{"formula": "AlSrF₆", "sg": "Fm-3m", "xc": "GGA-PBEsol", "volume per atom [Å^3/atom]": 18.5}
{"formula": "Ba₃SiSeS₃O", "sg": "R3m", "xc": "r²SCAN+D3(BJ)-ATM", "formation energy per atom [eV/atom]": -2.20}
{"formula": "Nb₂CuSb₃", "sg": "P-4m2", "case": "+1.5% uniaxial strain along [001]", "xc": "HSE", "theoretical energy gap [eV]": 0.00}
{"formula": "ZrSi₂C₃", "sg": "Imm2", "case": "-1.2% biaxial strain in the (100) plane", "xc": "GGA-PBEsol", "lowest optical phonon frequency at Γ (imaginary shown as negative) [cm⁻¹]": 170.0}
{"formula": "Zn₄SnSe₂Te₃", "sg": "R3m", "xc": "HSE", "theoretical energy gap [eV]": 0.00}
{"formula": "ordered In₀.₆Ga₀.₄P", "sg": "Imm2", "xc": "r²SCAN", "remark": "without LO-TO splitting", "highest-frequency Γ mode without LO–TO splitting [cm⁻¹]": 366}
{"formula": "BiLi₂NaBr₆", "sg": "R-3", "xc": "MS1", "electron band mass [m_e]": 1.06}
{"formula": "Ti₄CN₃", "sg": "Cmmm", "xc": "r²SCAN+SOC", "near-Fermi-level density of states (DOS, window half-width ≈ 0.2 eV) [states/eV per atom]": 0.362}
{"formula": "Mo₃Ti", "sg": "Fm-3m", "xc": "GGA-PBEsol", "volume per atom [Å^3/atom]": 15.2}
{"formula": "TaTi₃C", "sg": "Pm-3m", "xc": "LDA+SOC", "formation energy per atom [eV/atom]": -0.28}
{"formula": "WRu4Al3", "sg": "Pmmm", "xc": "GGA-PBEsol", "remark": "without LO-TO splitting", "highest-frequency Γ mode without LO–TO splitting [cm⁻¹]": 348}
{"formula": "MgCa₂Te₃", "sg": "Immm", "xc": "HSE", "theoretical energy gap [eV]": 2.48}
{"formula": "Cd₂Si", "sg": "Fm-3m", "xc": "vdW-DF-C09", "B0 [GPa]": 66}
{"formula": "PdV₂SrO₈", "sg": "P-3", "xc": "r²SCAN+D3(BJ)-ATM", "electron band mass [m_e]": 2.80}
{"formula": "PbSn4Te5", "sg": "R-3m", "xc": "BEEF-vdW", "remark": "without LO-TO splitting", "highest-frequency Γ mode without LO–TO splitting [cm⁻¹]": 123}
{"formula": "Al₅Ir", "sg": "Pmmm", "case": "+2.4% biaxial strain in the (010) plane", "xc": "MS2", "near-Fermi-level density of states (DOS, window half-width ≈ 0.2 eV) [states/eV per atom]": 0.354}
{"formula": "Ga₂S₃", "sg": "R-3c", "case": "on the lattice of In2S3", "xc": "GGA-PBEsol", "near-Fermi-level density of states (DOS, window half-width ≈ 0.2 eV) [states/eV per atom]": 0.171}
{"formula": "ordered Si₀.₅Ge₀.₅O₂", "sg": "P1", "case": "at 6 GPa", "xc": "r²SCAN", "lowest optical phonon frequency at Γ (imaginary shown as negative) [cm⁻¹]": 88.15}
{"formula": "MgHg2ZnTe4", "sg": "P-4m2", "xc": "HISS+SOC", "electron band mass [m_e]": 0.09}
{"formula": "InGeCrF₆", "sg": "P3", "case": "+1.5% uniaxial strain along [11-20]", "xc": "PBEsol+SOC", "largest local spin magnetic moment μ_spin [μB]": 2.816, "largest orbital moment magnitude on any atom [μB]": 0.041}
{"formula": "ordered Na₀.₅Li₀.₅O", "sg": "P-6m2", "xc": "r²SCAN+D3(BJ)-ATM", "volume per atom [Å^3/atom]": 10.7}
{"formula": "NiAs-type BaO", "sg": "P6₃/mmc", "case": "+2.4% uniaxial strain along [1-100]", "xc": "SCAN", "E_strained − E_unstrained [meV atom⁻¹]": 2.667, "σ (uniaxial, tension positive) [GPa]": 1.836}
{"formula": "Y3AuNiCuAl3", "sg": "P-6", "xc": "r²SCAN", "formation energy per atom [eV/atom]": -0.68}
{"formula": "ZrLa₂MgO₆", "sg": "R-3", "xc": "GGA-PBEsol", "theoretical energy gap [eV]": 4.22}